Calculations on Ni₃Cu₇ [C2/m] with r2SCAN+rVV10 yield a formation energy per atom of 0.0 eV/atom.

Calculations on YAgSe₂ [P3̄m1] with MACE-MPA-0+D3(BJ) (machine-learned potential) yield a formation energy per atom of -1.2 eV/atom.

Calculations on Ni₂MoGe₃ [Pmc2₁] with PET-OMat-S (machine-learned potential) yield a formation energy per atom of -0.2 eV/atom.

Calculations on Rh substituting for Mo in MoP2 [Cmc21] (1 in 12) with HSE yield a substitution energy E_sub of 0.9 eV.

Calculations on a Fe₄PdNi₅(1 1 0) slab [Pmmm] (8.2-Å-thick slab) with GGA-PBEsol yield a DOS near E_F (about ±0.2 eV) of 0.971 states/eV per atom, a spin polarization ratio near the Fermi energy of -59.77 % and a maximum spin magnetic moment on a single atom of 2.915 μB.

Calculations on Li₈O₂Br₃Cl [Amm2] with r²SCAN yield an average volume per atom of 14 Å³ per atom.

With optB88-vdW, we obtain for a NiTe(1 0 0) slab [I4/m] (13.6-Å-thick slab) a DOS near E_F (about ±0.2 eV) of 0.561 states/eV per atom.

With rev-vdW-DF2, we obtain for TlInCl6 [C2] (remark: doubtful) a m_h* (harmonic average over directions) of 2.546 m0.